Calculated properties

With transition-state theory on rev-vdW-DF2//r²SCAN+rVV10, we obtain for the reaction [C6H5FN]* + Ru(tmm)(CO)3 → [C6H5FN]Ru(tmm)(CO)2* + CO (Ru(tmm)(CO)3 = tricarbonyl(trimethylenemethane)ruthenium) at a full inhibitor layer of FC6H4NH2 (bound by FC6H4NH2 → C6H5NF* + ½ H2; 2.5 per nm²) on pristine Ru(0001) (in-plane cell area 1.57 nm², pressure of the gas 10 Pa) (remark: not checked against measurements; an unconfirmed saddle; with estimated vibrations) a log10 of the net rate per site in s⁻¹, ignoring competing reactions (150 °C) of -13.1, a log10 of the net rate per site in s⁻¹, ignoring competing reactions (250 °C) of -10.8 and a log10 of the net rate per site in s⁻¹, ignoring competing reactions (350 °C) of -9.3.
With transition-state theory on HSE06-D3(BJ)//r²SCAN+rVV10, we obtain for the reaction O-H* + Ir(MeCp)(chd) → O-Ir(MeCp)(chd·H)* (Ir(MeCp)(chd) = (1,3-cyclohexadiene)(methylcyclopentadienyl)iridium) at a full inhibitor layer of (dimethylamino)trimethylsilane (bound by SiMe3(NMe2) + H* → SiC3H9* + C2H7N; 0.7 per nm²) on SiOCH model surface of methylated a-SiO$_2$ (2.8 Si-CH$_3$/nm², 1.4 OH/nm²) (in-plane cell area 1.45 nm², pressure of the gas 10 Pa) (remark: not checked against measurements; one patch of a glass that a learned potential made; the product can fall back, so it assumes a further step that takes 1 s; the slab may have a lower form; with estimated vibrations) a log10 of the net rate per site in s⁻¹, ignoring competing reactions (150 °C) of -19.5, a log10 of the net rate per site in s⁻¹, ignoring competing reactions (250 °C) of -17.3 and a log10 of the net rate per site in s⁻¹, ignoring competing reactions (350 °C) of -17.0.
With transition-state theory on r²SCAN+rVV10, we obtain for the reaction O-[C3H9Si]* + MoCl5 → O-MoCl4* + [C3H9Si]Cl at a full inhibitor layer of (dimethylamino)trimethylsilane (bound by SiMe3(NMe2) + H* → SiC3H9* + C2H7N; 3.1 per nm²), less one molecule per cell, on hydroxylated m-HfO$_2$($\bar{1}$11) (2.3 terminal OH/nm², 2.3 bridging OH/nm²) (in-plane cell area 1.31 nm², pressure of the gas 10 Pa) (remark: not checked against measurements; other bonds change too; the reference layer relaxed to a lower form; with estimated vibrations) a log10 of the net rate per site in s⁻¹, ignoring competing reactions (250 °C) of 2.8, a log10 of the net rate per site in s⁻¹, ignoring competing reactions (400 °C) of 1.7 and a log10 of the net rate per site in s⁻¹, ignoring competing reactions (550 °C) of 1.0.
With transition-state theory on r²SCAN+rVV10, we obtain for the reaction HfCpCl3 → Hf(C5H5)Cl2* + Cl* (HfCpCl3 = trichloro(cyclopentadienyl)hafnium) at a full inhibitor layer of acetic acid (bound by AcOH → C2H3O2* + ½ H2; 6.7 per nm²) on pristine Cu(111) (in-plane cell area 1.48 nm², pressure of the gas 10 Pa) (remark: not checked against measurements; an unconfirmed saddle; the inhibitors move aside, over an unknown barrier; the product can fall back, so it assumes a further step that takes 1 s; with estimated vibrations) a log10 of the net rate per site in s⁻¹, ignoring competing reactions (150 °C) of -7.8, a log10 of the net rate per site in s⁻¹, ignoring competing reactions (250 °C) of -6.6 and a log10 of the net rate per site in s⁻¹, ignoring competing reactions (350 °C) of -6.8.